DFT results

When AgS$_2$ in No. 205 is calculated with HSEsol, the calculated VBM–CBM gap is 0.0 eV. When Ge3Se4O2 in P1 (-2.4% biaxial strain in the (010) plane) is calculated with r²SCAN, the softest optical mode frequency at q = 0 (negative if unstable) is 43.38 cm^-1, the mean high-frequency relative permittivity is 6.508 and the isotropically averaged refractive index n(λ → ∞) is 2.551. When YHBrI in No. 186 (-2% [0001] uniaxial strain) is calculated with PET-OMAD-S+D3(BJ) (machine-learned potential) (remark: without LO-TO splitting), the maximum zone-center phonon frequency (no LO-TO splitting) is 1051 cm^-1. When ordered Ga$_{1.5}$Al$_{0.5}$AsBi in No. 156 is calculated with PET-OMat-S (machine-learned potential) (remark: metallic, and in good metals electrons carry most of the heat; the lattice part leaves out scattering by electrons, so may be too high), the softest optical mode frequency at q = 0 (negative if unstable) is 24.19 cm^-1, the lattice thermal conductivity (κ$_{xx}$ + κ$_{yy}$ + κ$_{zz}$)/3 at room temperature is 2.825 W m-1 K-1, the phonon thermal conductivity perpendicular to the c-axis at room temperature is 3.567 W m-1 K-1, the κ$_L$,c(300 K) is 1.340 W m-1 K-1 and the isotropic average of the lattice thermal conductivity tensor at room temperature in the absence of isotopic disorder is 2.834 W m-1 K-1. When MgTaZn in P4/nmm is calculated with PBEsol, the intraband plasma frequency ω$_p$ (isotropic average) is 4.509 eV, the bare in-plane plasma frequency ω$_p$,ab is 5.133 eV, the unscreened plasma frequency along c is 2.883 eV, the direction-averaged ρλ is 15.44 10⁻¹⁶ Ω m², the (ρλ)_ab is 11.86 10⁻¹⁶ Ω m² and the c-axis resistivity–mean free path product is 38.92 10⁻¹⁶ Ω m². We ran vdW-DF2 on ScCo2Si2 in I4/mmm and found that its E$_{form}$ is -0.6 eV/atom. When Zn2SiO4-III in Pnma (+4.5% shear strain between [001] and [010]) is calculated with rigid-ion Morse (force field) (remark: without LO-TO splitting), the maximum zone-center phonon frequency (no LO-TO splitting) is 920 cm^-1. When BiTeS in No. 12 is calculated with PET-OMAD-S (machine-learned potential), the E$_{form}$ is -0.2 eV/atom. We ran r2SCAN+D3(BJ) on TaGaCaO$_5$ in No. 15 (remark: doubtful: it includes the strain energy of another functional's geometry) and found that its E$_{form}$ is -3.0 eV/atom. When H$_2$HgNCl in No. 51 (-0.5% [010] uniaxial strain) is calculated with MACE-MPA-0+D3(BJ) (machine-learned potential), the volume is 16 A^3/atom. When ordered BeCdZn$_{0.5}$Hg$_{0.5}$S$_3$ in No. 8 (shear strain of +0.75% between the [100] and [010] directions) is calculated with r²SCAN, the ΔE vs. the undeformed cell is 0.062 meV atom⁻¹ and the shearing stress is 0.128 GPa. When ordered In$_{0.25}$Ga$_{0.75}$As$_{0.5}$Sb$_{0.5}$ in No. 160 is calculated with r²SCAN (remark: doubtful: two programs disagree under PBEsol), the cell parameter along the c axis is 41.69 Å. When Mn$_2$SrBa$_2$O$_8$ in No. 166 (-1.5% (0001) biaxial strain) is calculated with HSE12, the magnetic moment per atom is 0.3 μB per atom. We ran r2SCAN+D3(BJ) on ordered Ga$_{0.75}$Al$_{0.25}$P$_{0.5}$As$_{0.5}$ in No. 25 (at 0.5 GPa) (remark: without LO-TO splitting) and found that its maximum zone-center phonon frequency (no LO-TO splitting) is 437 cm^-1. We ran HSE06 on PtMoS$_2$Te$_2$ in No. 156 and found that its calculated VBM–CBM gap is 0.0 eV. When aluminum phosphide in No. 136 is calculated with r2SCAN-L, the E$_{form}$ is -0.7 eV/atom. Measurements on AlP (F-43m) find a formation enthalpy of -166.5 kJ/mol (single crystal, 298 K). We ran HISS on Ni$_2$SrSi$_2$N in No. 69 and found that its calculated VBM–CBM gap is 0.0 eV. When ordered Si$_{0.5}$Sn$_{0.5}$ in No. 186 (-1.5% (0001) biaxial strain) is calculated with r²SCAN (remark: without LO-TO splitting), the maximum zone-center phonon frequency (no LO-TO splitting) is 360 cm^-1. When ordered Al$_{0.6}$Ga$_{0.4}$As in No. 160 is calculated with PBEsol, the CBM effective mass is 0.07 mₑ. When Ag$_2$YBa in No. 123 is calculated with r²SCAN, the density of states within about 0.4 eV of the Fermi energy is 0.786 states/eV per atom. We ran HSE06 on PdPtGe$_4$ in No. 123 and found that its density of states within about 0.2 eV of the Fermi energy is 0.311 states/eV per atom. We ran PBEsol on InAlP2 in P3m1 and found that its volume is 23 A^3/atom. We ran SCAN on Pd$_5$InAs in No. 123 (remark: doubtful: it includes the strain energy of another functional's geometry) and found that its E$_{form}$ is -0.6 eV/atom. We ran SOGGA11 on MgSrO$_2$ in No. 141 and found that its volume is 14 A^3/atom.